* NbPt5Cu (P4/mmm): DFT-r2SCAN reflectance trough wavelength 690 nm, reflectivity at the dip wavelength 53 %
* tetragonal Y-Cu-Au compound Y3Cu2Au (P4/mmm): DFT-r2SCAN reflectance trough wavelength 430 nm, reflectivity at the dip wavelength 29 %
* tetragonal Sc-V-Sn compound ScVSn (P4/nmm): DFT-r2SCAN reflectance trough wavelength 530 nm, reflectivity at the dip wavelength 41 %
* monoclinic calcium lanthanum yttrium sulfide (CaLaY2S4) (P2/m): DFT-r2SCAN reflectance trough wavelength 400 nm, reflectivity at the dip wavelength 4 %
* YTiNi2 (P4/mmm): DFT-r2SCAN reflectance trough wavelength 460 nm, reflectivity at the dip wavelength 42 %
* CuPt-ordered InGaSb2 (R3m): r2SCAN+rVV10 reflectance trough wavelength 520 nm, reflectivity at the dip wavelength 39 %
* orthorhombic Sr-Ag-Al compound SrAgAl (Pnma): DFT-r2SCAN reflectance trough wavelength 620 nm, reflectivity at the dip wavelength 58 %
* orthorhombic strontium lanthanum copper silicide (SrLaCuSi3) (Fmmm): DFT-r2SCAN reflectance trough wavelength 650 nm, reflectivity at the dip wavelength 39 %